First-principles data

| crystal | symmetry | system | functional | remark | result |
|---|---|---|---|---|---|
| amorphous SiO2 surface bearing 4.1 OH groups per nm² | - | reaction O-H* + HfCl4 → O-HfCl3* + HCl at a full inhibitor layer of 2,2,6,6-tetramethyl-3,5-heptanedione (enol) (bound by Hthd + OH* → C11H19O2* + H2O; 1.4 per nm²), less one molecule per cell,, surface cell area 1.45 nm² | r2SCAN+rVV10 | one patch of a glass that a learned potential made; the slab has a lower form | Bader charge of the reacting O atom at the transition state -1.48 e; Bader charge of the reacting H atom at the transition state 0.47 e; Bader charge of the reacting Hf atom at the transition state 2.55 e; Bader charge of the reacting Cl atom at the transition state -0.52 e |
| zinc-blende gallium arsenide | - | Vac_As, charge state +1 | DFT-r2SCAN | the vacancy's electrons may be shared out unevenly | Bader charge of As (mean over 2 atoms 4.1 Å from the defect's centre) -0.65 e |
| amorphous InGaZnO4 quenched at 3 K/ps | - | O atom (bonded to 1 In, 1 Ga and 1 Zn; 2.74 Å from the defect) at an O vacancy (charge 0; the missing O was bonded to 1 In, 1 Ga and 2 Zn; nearest metals Ga at 1.6 Å, Zn at 1.9 Å, Zn at 2.5 Å, In at 2.5 Å and Ga at 3.5 Å) | DFT-r2SCAN | such values missed their lab check; a learned potential made the glass | quadrupole coupling C_Q of ¹⁷O 6.00 MHz; field-gradient asymmetry η 0.22 |
| gaseous Mo(OH)3 | - | name: trihydroxomolybdenum | CCSD(T)//ωB97X-D3(BJ) | not checked against measurements; a ground state's spin is unsure | adiabatic ionization energy 7.53 eV |
| beta-Si3N4 | P63/m | Ge on Si's site next to a vacancy of N, on the N site with 3 Si neighbours at a mean 1.74 Å, net spin 0 μB at charge -1 and 1 μB at charge -2, in a metastable form at charge -1 | DFT-HSE06 | from an extrapolated curve; such barriers missed their lab check, and real ones can be far lower | classical capture barrier from the configuration-coordinate curves (electron capture at charge -1) 0.01 eV |
| bare Cu(111) surface | - | reaction Hf(NMe2)4 → C8H23HfN4* + H* (by C-H scission; Hf(NMe2)4 = tetrakis(dimethylamido)hafnium) at a full inhibitor layer of methanesulfonic acid (bound by MeSO3H → CH3SO3* + ½ H2; 5.4 per nm²), less one molecule per cell,, 10 Pa gas pressure, 1.48 nm² cell | transition-state theory on r2SCAN+rVV10 | not checked against measurements; an unconfirmed saddle; assumes that the H is carried off; the inhibitors move aside, over an unknown barrier; the reference layer relaxed to a lower form; with estimated vibrations | log10 of the net rate per site in s⁻¹, ignoring competing reactions (150 °C) 3.9; log10 of the net rate per site in s⁻¹, ignoring competing reactions (250 °C) 2.5; log10 of the net rate per site in s⁻¹, ignoring competing reactions (350 °C) 1.3 |
| bare W(110) surface | - | reaction [C5H7O2]* + HfCp(OMe)3 → OMe* + [C5H7O2]Hf(C5H5)(OMe)2* (HfCp(OMe)3 = (cyclopentadienyl)trimethoxohafnium) at a full inhibitor layer of acetylacetone (enol) (bound by Hacac → C5H7O2* + ½ H2; 2.7 per nm²), 10 Pa gas pressure, 1.48 nm² cell | transition-state theory on rev-vdW-DF2//r2SCAN+rVV10 | not checked against measurements; with estimated vibrations | log10 of the rate constant of the reaction from the adsorbed state in s⁻¹ (250 °C) -14.3 |
| gaseous VMe4 | - | - | PBE0-D3(BJ) | - | V-C distance (centre to ligand) 2.007 Å; intrinsic atomic orbital charge on the central V 1.34 e; Bader charge on the central V 1.74 e |
| anatase titanium dioxide | - | Sr_Ti, Δμ_i = 0 for all elements, relative to the elemental phases | DFT-HSE06 | a hybrid suits this metal reservoir poorly; not checked against measurements | formation energy with Fermi level in mid gap 6.55 eV; most stable charge with Fermi level in mid gap -2 e; formation energy with Fermi level at valence band top (charge 0) 6.99 eV; formation energy with Fermi level at valence band top (charge -2) 10.23 eV |
| surface reaction SiI3OC(CH3)(CHC(CH3)(O))(ads) → acac(ads) + SiI3(ads) on PtSi(011) with Si termination (lattice parameters b < a < c) | - | acac: acetylacetonate | rev-vdW-DF2 | not checked against measurements; a lower, chelated state may have been missed; a pose with a barely broken bond is lower | reaction energy (each species adsorbed separately) -0.28 eV |
| hexagonal gallium phosphide | P63mc | (10-10) Holt-type IDB, after in-plane rigid-body translation from the ideal structure, repeat period 30 Å | HSE06 on r2SCAN geometries | not checked against measurements | calculated band gap narrowing 0.424 eV; valence band edge relative to the perfect crystal's 0.285 eV; conduction band edge relative to the perfect crystal's -0.139 eV; calculated band gap without the fault 2.176 eV |
| atomic Cl adsorbed on Si(110), with one H on each top Si atom | - | coverage of 0.80 × 10¹⁴ cm⁻² | RPBE-D3//r2SCAN+rVV10 | not checked against measurements; a bond of the surface opens | adsorption energy (negative if bound) -1.72 eV; adsorption energy (against half a free Cl2 molecule) -0.43 eV |
| antiferrodistortive strontium titanate | - | Cu_Ti, charge -2, spin 1/2, about C1 symmetry, nucleus: O with 1 Ti at 1.86 Å, 1 Cu at 1.98 Å and 4 Sr at 2.69 to 2.78 Å, 1.98 Å from the atom with the most spin, mean of 2 alike | DFT-HSE06 | some of the distortion may be the host's own | principal ¹⁷O hyperfine value (smallest in size) -40.3 MHz; principal ¹⁷O hyperfine value (middle in size) -40.3 MHz; principal ¹⁷O hyperfine value (largest in size) -70.1 MHz; core-polarization part of the isotropic ¹⁷O hyperfine coupling 7.47 MHz |
| unpassivated, adsorbate-free Ge(001) surface, 2×1 | - | reaction BH3(g) → BH2* + H* (dissociative adsorption) at the two atoms of one dimer (bare Ge and bare Ge), 2.56 nm² supercell | transition-state theory on r2SCAN+rVV10 | this method missed its lab check on barriers | log10 of the rate constant of crossing the barrier in s⁻¹ (from the adsorbed state, 300 °C) 12.1 |
| LiSr2Ge3 | Fmmm | r2SCAN structure, axes a < b < c | DFT-r2SCAN | - | mean Fermi velocity 3.33 ×10⁵ m/s |
| zircon-type hafnium silicate | - | Y_Hf, charge -1, atom: O with 1 Si at 1.60 Å, 1 Hf at 2.17 Å and 1 Y at 2.22 Å, 2.2 Å from the defect | PBEsol ΔSCF on r2SCAN geometries | such values missed their lab check | core-level O 1s binding-energy shift (relative to the perfect crystal) -0.64 eV |
| wurtzite gallium nitride | - | Al_Ga–F_i complex, charge state +1 | DFT-r2SCAN | such values missed their lab check, which had only other elements | initial-state Ga 2p binding-energy shift from the perfect crystal (one atom 3.0 Å from the defect's centre) 0.36 eV; initial-state Ga 2p binding-energy shift from the perfect crystal (one atom 3.2 Å from the defect's centre) 0.64 eV; initial-state Ga 2p binding-energy shift from the perfect crystal (mean over 2 atoms 3.3 Å from the defect's centre) 0.58 eV; initial-state Ga 2p binding-energy shift from the perfect crystal (one atom 3.4 Å from the defect's centre) 0.34 eV; initial-state Ga 2p binding-energy shift from the perfect crystal (mean over 2 atoms 3.5 Å from the defect's centre) 0.43 eV; initial-state Ga 2p binding-energy shift from the perfect crystal (one atom 5.3 Å from the defect's centre) 0.47 eV |
| Rh_i in amorphous Ru72B28 | - | inserted into the largest voids, then relaxed, average over sites | RPBE on r2SCAN geometries | not checked against measurements; a learned potential made the glass | solution energy (against bulk Rh) 0.75 eV |
| aqueous conversion of [Zn(C5H5N)(H2O)5]²⁺ (octahedral, singlet, ligand bound by 1 ring N) to [Zn(C5H5N)(H2O)4]²⁺ (trigonal bipyramidal, singlet, ligand bound by 1 ring N) | - | balanced by liquid water; ligand, in any protonation state: pyridine | LC-ωPBE-D3(BJ)/SMD//B3LYP-D4 with no outer waters | not checked against measurements | standard Gibbs energy change at 25 °C -0.1 kJ/mol |
| gas-phase dissociation SnH2Et2 → SnHEt2 + H | - | - | B2GP-PLYP-D3(BJ)//ωB97X-D3(BJ) | not checked against measurements | bond dissociation energy at 0 K 3.14 eV |
| Ta(HBr)(NH)Br4 adsorbed on N-terminated ε-TaN(10-11) | - | - | r2SCAN+rVV10//rev-vdW-DF2 | the same calculation in rev-vdW-DF2 missed its lab check; some starts fell apart, so it may be short-lived | formation energy (against Ta(s), HBr(g), NH3(g) and H2(g)) -7.28 eV |
| gaseous In(MeCp) | - | name: (methylcyclopentadienyl)indium | ωB97M-V//ωB97X-D3(BJ) | a structure keeps a stray imaginary mode | change in the cation's energy on relaxing from the neutral's geometry -0.52 eV |
| freestanding (010)-oriented film of θ-phase Al2O3 (C2/m, 7 cation layers thick) | - | indices in the a, b, c = 11.8, 2.9, 5.6 Å setting, adsorbate-free | r2SCAN on r2SCAN+rVV10 geometries | not checked against measurements | energy of the crystal that it was cut from relative to the bulk α (corundum, R-3c) phase 54.6 meV per cation |
| gas-phase dissociative electron attachment e⁻ + SiH(OMe)3 → Si(OMe)3 + H⁻ | - | - | B2GP-PLYP-D3(BJ)//ωB97X-D3(BJ) | not checked against measurements | thermochemical threshold energy at 0 K 3.53 eV |
| isolated neutral Al–Sn diatomic system | - | lowest-energy state found, zero impact parameter, as a function of c.m. collision energy | scalar-relativistic Hartree-Fock | not checked against measurements | distance of closest approach (at 1 eV) 2.073 Å; distance of closest approach (at 3 eV) 1.922 Å; distance of closest approach (at 10 eV) 1.641 Å; distance of closest approach (at 30 eV) 1.332 Å; distance of closest approach (at 100 eV) 1.024 Å; distance of closest approach (at 300 eV) 0.787 Å |
| gas-phase reaction cyclo[CH(CH2CH3)CH2CH2CH2CH2] → cyclo[CH(CH2)CH2CH2CH2CH2] + CH3 | - | - | a collision-limit estimate on ωB97M-V//PBE0-D3(BJ) with Lindemann falloff | not checked against measurements | log10 of an upper bound on the rate constant in s⁻¹ (300 °C, in 100 Pa of N2) -14.8 |
| free-standing wurtzite (P6_3mc) ZnO(0001) slab with 6 cation layers | - | bare, faces named by its polarization as cut | LDA on r2SCAN+rVV10 geometries | not checked against measurements; the film left that phase as it relaxed, and what it became depends on the search | excess energy per surface area (mean of both faces, relative to the crystal) 1.468 J/m²; energy relative to the bulk wurtzite (P63mc) phase 276.1 meV per cation; vacuum level at the polarization's positive face minus that at its negative face 0.00 eV |
| Ti–O scission by 2 HF(aq) in the Ti(OH)3-OTi(OH)3 cluster representing TiO2 | - | microsolvated by 3 additional H2O, c(preassociated etchant) = 1 mol/L, entering ligand first adds to the metal center | ωB97M-V/C-PCM//B3LYP-D4 | this method missed its lab check; includes the metal's uptake of water; the metal may hold too few waters; forms with a further bridge, which can be much lower, were left out | Gibbs energy of the third intermediate relative to the separated reactants (with the bond whole and a new group other than water on the metal, 25 °C) -71.3 kJ/mol; Gibbs energy of the fourth transition state relative to the separated reactants (H transfer, 25 °C) -8.9 kJ/mol; Gibbs energy of the fourth intermediate relative to the separated reactants (with the bond whole and a new group other than water on the metal, 25 °C) -17.9 kJ/mol; Gibbs energy of the fifth transition state relative to the separated reactants (Ti-O breaks, 25 °C) -23.1 kJ/mol; Gibbs energy of the product complex relative to the separated reactants (25 °C) -41.0 kJ/mol |
| t-phase Hf0.5Zr0.5O2 (space group P42/nmc) with 6.25 cation% Y and 6.25 cation% Ta | - | Hf14Zr14Y2Ta2O64 SQS supercell, one configuration, matched to the polar phase's (001) plane at -2% biaxial strain, own lowest-energy orientation | DFT (LDA) | not checked against measurements | mean optical permittivity 5.40 |
| the aqueous cleavage of the Y-O bond of Y(OH)2(H2O)-OY(OH)2(H2O) (a cluster model of Y2O3) by HCl | - | 3 further explicit waters, etchant at 1 mol/L, its parts already together, a path on which the metal first binds the new group | ωB97M-V/SMD//B3LYP-D4 | this method missed its lab check; the metal has fewer neighbors than in many solids, so may react far more easily than its film; the metal may hold too few waters; ωB97M-V's barriers on metals are below measured ones; forms with a further bridge, which can be much lower, were left out | gas-phase electronic part of the Gibbs energy barrier at 25 °C 31.4 kJ/mol; continuum solvation part of the Gibbs energy barrier at 25 °C 21.5 kJ/mol; zero-point part of the Gibbs energy barrier at 25 °C -0.8 kJ/mol; thermal enthalpy part of the Gibbs energy barrier at 25 °C -4.0 kJ/mol; entropic (-TΔS) part of the Gibbs energy barrier at 25 °C 7.4 kJ/mol |
| dissociative electron attachment to gas-phase CH3CHF yielding F⁻ and CH3CH | - | parent molecule: 1-fluoroethyl radical | CCSD(T)//ωB97X-D3(BJ) | not checked against measurements; a ground state's spin is unsure | thermochemical threshold energy at 0 K 1.81 eV |
| polar orthorhombic Hf0.5Zr0.5O2 (No. 29) with 6.25% of the anions replaced by N and 3.12% of the O sites vacant to balance charge | - | mechanically free, single Hf16Zr16O58N4 SQS, monodomain, long axis as 1, polarization as 3, sign of P taken from the fluorite reference | r2SCAN+rVV10 | not checked against measurements; functionals disagree widely | piezoelectric constant d33 0.4 pm/V; piezoelectric constant d33,f of a clamped film (along c) -0.29 pm/V |